Computed values

According to r2SCAN meta-GGA, tetragonal Sc4Pd5Al (No. 123) has a formation energy of -0.89 eV per atom.
According to r2SCAN meta-GGA, tetragonal Mn2Ni9As (No. 123) has a width of hyperbolic range of 0.00 eV and a mean interband ε2 from 800 to 2500 nm of 39.
According to r2SCAN meta-GGA, RhGa6 (C2/c) has an electrons per atom (filled shells, Rh 4d) of 8.4, a band centre from the Fermi level (filled shells, Rh 4d) of -3.20 eV, an electrons per atom (filled shells, Ga 4s) of 1.1, a band centre from the Fermi level (filled shells, Ga 4s) of -6.19 eV, an electrons per atom (filled shells, Ga 4p) of 1.9 and a band centre from the Fermi level (filled shells, Ga 4p) of -4.42 eV.
At the r2SCAN meta-GGA level, tetragonal Co4ZnGa3 (No. 123) shows a formation energy of -0.13 eV per atom.
According to r2SCAN meta-GGA, rhombohedral Mg8Au6Al (No. 148) has a permittivity at 633 nm (ε1) of -7.2 and a permittivity at 633 nm (ε2) of 22.
At the HSE06 hybrid DFT level, hexagonal ScPtP (No. 189) shows a calculated band gap of 0.00 eV.
According to r2SCAN meta-GGA, monoclinic AgCuPtO4 (No. 12) has an elastic constant (C46) of 12.9 GPa.
According to r²SCAN+SOC, monoclinic PbMgSn2Br8 (No. 10) has a valence spin splitting of 0.00 meV, a valence spin splitting coefficient α of 0.00 eV Å, a conduction spin splitting of 0.00 meV and a conduction spin splitting coefficient α of 0.00 eV Å.
According to r2SCAN meta-GGA, double perovskite LiPr2OsO6 has a sizes of spin moments without 4f moments (with spin-orbit coupling, Os) of 1.31 μB.
At the r2SCAN meta-GGA level, CmAtO5 (C2/c) shows a calculated band gap with spin-orbit coupling of 0.00 eV.
At the r²SCAN shifted to the HSE06 gap level, monoclinic YAg2SbS4 (No. 10) shows a refractive index at long wavelengths of 3.33, an electronic permittivity of 11.1, a refractive index at 589 nm of 4.42, a birefringence at long wavelengths of 0.305, a birefringence at 589 nm of 0.602 and an onset of direct absorption at 1 per μm of 1.75 eV.
According to r2SCAN meta-GGA, VW2Cr (Fm-3m) has an interband ε2 (3 eV) of 23 and an interband ε2 (5 eV) of 24.